Al3Ti (I4/mmm, tetragonal), point defect O_i, most favorable position, O surrounded by 3 Al and 2 Ti atoms by r2SCAN (remark: rough, from a coarse k-mesh) => relaxation volume ΔV_rel 6.1 Å3
gas-phase reaction InMe2(hmds) → InMe2 + hmds, hmds: bis(trimethylsilyl)amido by a collision-limit estimate on ωB97M-V//PBE0-D3(BJ) (remark: not checked against measurements) => log10 of an upper bound on the high-pressure rate constant in s⁻¹ at 200 °C -18.0, log10 of an upper bound on the high-pressure rate constant in s⁻¹ at 300 °C -11.2, log10 of an upper bound on the high-pressure rate constant in s⁻¹ at 400 °C -6.4
Ru (Fm-3m, cubic), Si_Ru at the (111) intrinsic stacking fault, with respect to the same site in the bulk by PBEsol on rescaled r²SCAN geometries (VASP) (remark: not checked against measurements; the reference site may not be converged) => relative energy of the site with local hexagonal stacking at a distance of 1.1 Å from the middle of the fault 0.277 eV, site energy ΔE in a cubic (ABC) stacking environment, 3.2 Å from the central plane of the planar defect 0.110 eV, site energy ΔE in a cubic (ABC) stacking environment, 5.4 Å from the central plane of the planar defect -0.048 eV
pair of neutral Si and Ge atoms in vacuum, most stable electronic state found within the spin-unrestricted approach by scalar-relativistic r²SCAN => net number of unpaired electrons at 1.8 Å 2, net number of unpaired electrons at 2 Å 2
unimolecular decomposition of BOF(g) to BF(g) and O(g) by CCSD(T)//ωB97X-D3(BJ) (remark: not checked against measurements) => bond dissociation energy (BDE) at 0 K 7.28 eV
SiHI2 adsorbed on Si-terminated NbSi2(10-12) by RPBE//rev-vdW-DF2 (remark: the same calculation in rev-vdW-DF2 missed its lab check; some starts fell apart, so it may be short-lived) => ΔE_form with HI, SiH4 and H2 gases as the energy reference -1.50 eV
two H at a single O vacancy site in amorphous In Zn oxide with In and Zn in the atomic ratio 1:2, Fermi level at the conduction-band minimum, relative to ½O2 and ½H2 by DD-PBE0 (remark: a learned potential made the glass; not checked against measurements) => σ(E_f) over sites, q = +2 0.29 eV, σ(E_f) over sites, q = 0 0.57 eV
gaseous Te(OMe)2, name: dimethoxotellurium by binary-encounter-Bethe (BEB) theory on Hartree-Fock orbitals with an ωB97M-V threshold (remark: not checked against measurements) => total ionisation cross section σ_ion for 10 eV electrons 0.511 Å², total ionisation cross section σ_ion for 12 eV electrons 1.07 Å², total ionisation cross section σ_ion for 15 eV electrons 2.32 Å², total ionisation cross section σ_ion for 20 eV electrons 4.83 Å², total ionisation cross section σ_ion for 30 eV electrons 8.81 Å², total ionisation cross section σ_ion for 50 eV electrons 12.2 Å²
initially unpassivated platinum (111) surface with iodine adsorbed to an areal density of 3.7 atoms/nm², removal of one surface atom as Pt(g), 0.80 nm² surface cell by r²SCAN+rVV10 (remark: not checked against measurements; an upper bound) => removal energy at the easiest site found, with any ligands taken from the surface 6.79 eV
low-density a-InGaZnO4 model with ρ = 5.24 g·cm⁻³, Ga atom (with a share of the trapped electrons; neighbours O at 1.90, 1.91 and 2.06 Å; nearest metal Zn at 2.50 Å; 1.68 Å from the defect) at an O vacancy (charge 0; the missing O was bonded to 2 Ga and 1 Zn; nearest metals Zn at 1.4 Å, Ga at 1.7 Å, Ga at 2.8 Å, Ga at 3.6 Å and In at 3.7 Å) by HSE06 on r²SCAN geometries (remark: such values missed their lab check; a learned potential made the glass) => ⁷¹Ga quadrupole coupling C_Q (eQV_zz/h) -32.4 MHz, η (EFG) 0.58
amorphous mixed oxide of indium, gallium and zinc in the atomic proportions 1:3:2, Ga atom (bonded to 4 O; 3.93 Å from the defect) at interstitial H (charge -1; as H on metal; nearest metals Zn at 1.8 Å, In at 1.8 Å, Ga at 2.6 Å, Zn at 2.9 Å and Zn at 3.0 Å) by r2SCAN (remark: such values missed their lab check; a learned potential made the glass; usually not the lowest form at this charge; the sign means little, as η is near 1) => ⁷¹Ga quadrupole coupling C_Q (eQV_zz/h) 9.2 MHz, η (EFG) 0.91
wurtzite ZnO (P63mc), Y on Zn's site, in its lowest form at each charge by DD-r²SCAN (remark: not checked against measurements) => V_rel (q = +1, EF = VBM) 11.2 Å3, relaxation volume in charge state +1 with the Fermi level at the conduction band minimum 13.7 Å3, sensitivity of the defect formation energy to biaxial tensile strain in the (001) plane, charge state +1, electron chemical potential at the VBM -176 meV/%, strain sensitivity of the charged-state formation energy at the VBM, q = +1, uniaxial tensile stress along [100], signed per unit tensile strain -48 meV/%
polar orthorhombic (Pca21) HfO2 with Ce on 6.25% of the cation sites, (001)-oriented film, ε = -3% (biaxial), one Hf30Ce2O64 special quasirandom structure, monodomain, x1 along the long cell axis, x3 along P referenced to fluorite by LDA (remark: not checked against measurements; functionals disagree widely) => piezoelectric modulus e33 -0.73 C m⁻²
gaseous AlC6H16NO in the saturated vapor over solid Al2(C2H6NO)2(Et)4 (C2H6NO has SMILES NCC[O-]), molecular crystal, space group P21/c, 2 formula units per primitive cell by r²SCAN-D4//rev-vdW-DF2 (remark: the same calculation in rev-vdW-DF2 missed its lab check on differences between like compounds; melting and decomposition are ignored; this method overstates metal-organics' vapor pressures, on average over tenfold) => equilibrium mole fraction at the temperature corresponding to a vapor pressure of 1 mmHg 0.010
a Si dangling bond (backed by three O) near the interface of SiO2 on Si(001) (model 2), 2.6 Å into the amorphous SiO2 from interface 1, total charge 0, reaction: Si• + H2 → Si-H + H by HSE06 (remark: one path at one site in one model; the reactants have a lower arrangement; this method missed its lab check) => energy of the initial state with respect to the neutral dangling bond plus free H2 0.31 eV
Si(100)-(2×1), with one OH and one H on each dimer, and every OH on the same side of the row versus amorphous HfO2 with 6.7 OH per nm², initial uptake of MoO2Cl2 after the inhibitor butanethiol (100 Pa; a full layer wherever it stays), P_prec = 10 Pa by transition-state theory on rev-vdW-DF2//r²SCAN+rVV10 (no better than guessing on published processes) (remark: this method missed its lab check on sticking probabilities; first steps on ideal surfaces, not a film's selectivity; one patch of a glass that a learned potential made; the limits are for a further step that takes 1 s or no time; this approach missed its lab check on selectivity) => lower limit of log10 of the uptake rate on hydroxylated Si over that on HfO2 (250 °C) -2.6, upper limit of log10 of the uptake rate on hydroxylated Si over that on HfO2 (250 °C) 1.2
gas-phase dissociative electron attachment e⁻ + AlMe(SMe) → Al(SMe) + CH3⁻ by PBE0-D3(BJ)//ωB97X-D3(BJ) (remark: not checked against measurements) => Eth (thermochemical, 0 K) 1.90 eV
AlN(0001) with every outermost Al singly capped (NH2:NH3 = 3:1), following NH2 → Cl ligand exchange at 6.0 nm⁻², reaction NH2(surface) + HCl(g) → Cl(surface) + NH3(g), 1.00 nm² surface cell by r²SCAN+rVV10 (remark: not checked against measurements; a rebuilt layer, which a real surface needn't reach; the polar slab has an unscreened field) => ΔEr averaged over coverage from 0 to this value -0.88 eV, mean ΔE_rxn from 3.0 nm⁻² up to this coverage -0.75 eV
pair of neutral Cl and Ca atoms in vacuum, collision: head-on, energy: CM frame, electronic state: lowest found by scalar-relativistic ωB97M-V (remark: not checked against measurements) => distance of closest approach r0 at E = 1 eV 1.776 Å, distance of closest approach r0 at E = 3 eV 1.702 Å, distance of closest approach r0 at E = 10 eV 1.531 Å, distance of closest approach r0 at E = 30 eV 1.279 Å, distance of closest approach r0 at E = 100 eV 0.963 Å, distance of closest approach r0 at E = 300 eV 0.714 Å
homogeneous gas-phase silylation step ZnCl2 + SiH4 → Zn(SiH3)Cl + HCl by PBE0-D3(BJ)//ωB97X-D3(BJ) (remark: not checked against measurements) => ΔH of reaction at 298 K 76.3 kJ/mol
As2Se3 (C2/m), interstitial F by DD-RSH-CAM => r_min(F–As), charge state q = +1 1.76 Å, r_min(F–As), charge state q = -1 1.79 Å
O migration toward the interior of NiAl at its Al/Ni-terminated (110) facet, 10.0 at./nm² of adsorbed O (7 per simulation cell), surface-to-subsurface migration of the weakest-bound atom between its most stable sites, final depth up to 2.15 Å, others as surface spectators by r²SCAN+rVV10 + harmonic transition-state theory on rescaled rev-vdW-DF2 geometries and vibrations (remark: not checked against measurements; the saddle leads to a state with another adatom moved) => log₁₀(k/s⁻¹) at 200 °C -7.3, log₁₀(k/s⁻¹) at 300 °C -3.8, log₁₀(k/s⁻¹) at 400 °C -1.3
vitreous Si2N2O, reaction Si-O + H2O → Si-OH + H-O of one molecule with one Si-O bond, attack on Si bonded to 3 O and 1 N, cleaving one 1.63 Å bond to O that bridges 2 Si at 122°, site chosen for low TS energy by transition-state theory on r²SCAN+rVV10 (remark: not checked against measurements; a learned potential made the glass; the attacked bond doesn't fully break; no tunnelling or back reaction) => log₁₀ A (pre-exponential factor A in s⁻¹, with zero-point correction, 25 °C) 14.6, log10(k/s⁻¹) at 400 °C, with the molecule already next to the bond 8.2, log₁₀ of the pseudo-first-order rate constant per bond in s⁻¹, in equilibrium with gas at 1 bar and 400 °C 4.7, log₁₀ A (pre-exponential factor A in s⁻¹, with zero-point correction, 400 °C) 13.6, log10(k/s⁻¹) at 900 °C, with the molecule already next to the bond 10.2, log₁₀ of the pseudo-first-order rate constant per bond in s⁻¹, in equilibrium with gas at 1 bar and 900 °C 4.9
Si(100)-(2×1), with one H on each dimer atom, Ga atom (in C2H6Ga; bonded to 2 C, and to Si of the surface) of reacted GaMe3 (split into C2H6Ga (on Si) and CH3 (on Si)), coverage 0.85 per nm² by PBEsol ΔSCF on r²SCAN+rVV10 geometries (remark: its lab check passed, but had no case like this; its calibration, in a metal, may not carry over; other products may be lower) => Ga 2p3/2 core-level binding energy (CLBE, from the surface's pre-adsorption vacuum level, aligned to one measured peak) 1121.83 eV
SiI(CH3)2 on the (110) surface of molybdenum by rev-vdW-DF2 (remark: some starts fell apart, so it may be short-lived) => shortest I–Mo bond length between adsorbate and surface 2.85 Å, longest C-Si bond length in the adsorbate 1.93 Å, d(Si–I) in the adsorbate 2.88 Å
an adlayer of CN on Al/Sc-terminated Al3Sc(111), 1.16 nm² cell by rev-vdW-DF2 (remark: not checked against measurements; the surface itself rearranges; may be far too high, as forms that rebuild the surface were set aside) => coverage-dependent average formation energy per adsorbate, θ = 6.9 nm⁻², relative to CH4, NH3 and H2 in the gas phase 2.10 eV, coverage-dependent average formation energy per adsorbate, θ = 7.7 nm⁻², relative to CH4, NH3 and H2 in the gas phase 2.16 eV, coverage-dependent average formation energy per adsorbate, θ = 8.6 nm⁻², relative to CH4, NH3 and H2 in the gas phase 2.24 eV
RP-structured Ca2ZrO4, film orientation: (001), biaxial strain: 0%, space group: Pbca, axes: ideal Ruddlesden-Popper cell, a ≤ b by LDA (remark: not checked against measurements) => a 4.006 Å, lattice parameter b 4.006 Å, lattice parameter c 11.616 Å, formula unit volume Vfu 93.18 Å3, mean octahedron–anion–octahedron bond angle 146.3 °
hydroxylated (-111) surface of monoclinic HfO2 with 2.3 terminal OH/nm² and 2.3 bridging OH/nm², band of the antisymmetric Hf-O stretch of OH bonded to two Hf (mixed with the skeletal bend at Hf bonded to seven O; one mode per cell) at the reacting site after the step O-H* + HfI4 → O-HfI3* + HI, cell area 1.3 nm² by PBEsol (remark: not checked against measurements; the product may have lower forms; less sure, as it couples to atoms that were held; rough, from few k-points) => IIR per cell (in-plane, x + y) 110 km/mol
hcp Ru(0001) / 11 atomic planes of Ta-terminated rock-salt TaN(111) / hcp Ru(0001) junction, bottom layer first, near-coincidence cell with 4, 3 and 4 surface unit cells, strain no more than 0.3%, twist angles between neighbouring crystals' close-packed directions θ1 = 30°, θ2 = 30° by r²SCAN + Landauer transport (remark: this method missed its lab check on sharp joins of pure metals; an idealized interface) => RA product 1.67 fΩ m², R̄ 73.6 %, specific Landauer conductance (per unit area) 0.4397 ×10¹⁵ S/m²
C (Fd-3m), B on C's site by r²SCAN with HSE06 band edges (remark: this method missed its lab check) => most positive thermodynamically stable charge state 0.00 e, q_min (lowest stable charge state) -1 e
InNi2La (Pmma, orthorhombic), structure optimized with r2SCAN, axes chosen so that c > a > b by r2SCAN => ballistic conductance per unit area across the (111) plane 0.440 ×10¹⁵ S/m²
Ga2IrLi (Fm-3m, cubic), r2SCAN lattice parameters and atomic positions by PBEsol => ρ₀λ product (constant mean free path approximation) 8.09 ×10⁻¹⁶ Ω m²